Computed values

| Compound | Symmetry | Theory | ρ [g/cc] | E<sub>coh</sub> per atom [eV/atom] | experiment |
|---|---|---|---|---|---|
| beta-K2CO3 | C2/c | r2SCAN | 2.47 | 4.89 | K2CO3 (monoclinic, P21/c): density 2.428 g/cm³ |